First-principles data

At the r2SCAN ΔSCF level, an O atom (neighbours Ga at 1.86 Å (which has 4 O), Ga at 1.88 Å (5 O), Ga at 1.95 Å (5 O)) in amorphous Ga2O3 (defect-free, quenched sample 6) (remark: not checked against measurements; a learned potential made the glass) shows an O 1s binding energy relative to the average for oxygen in the defect-free film of 0.30 eV. At the r2SCAN+rVV10 level, a polar o-phase (Pca21) Hf0.5Zr0.5O2 (111) film with 6 layers of metal ions and vacuum on both sides (polar axis c, Hf and Zr in alternate planes, 1×2 cell, with 2 × (OH⁻ added on the positive face and H⁺ added on the negative face), doped with 2 La for Hf and 1 O vacancy per 91 Å² cell, dopants in the outermost cation layer at the polarization's positive face) (remark: not checked against measurements; includes a lasting rearrangement of the host; sensitive to the arrangement of H) shows a ΔE_vac(doped) − ΔE_vac(undoped) with ΔE_vac taken as positive minus negative polar face of -0.44 eV.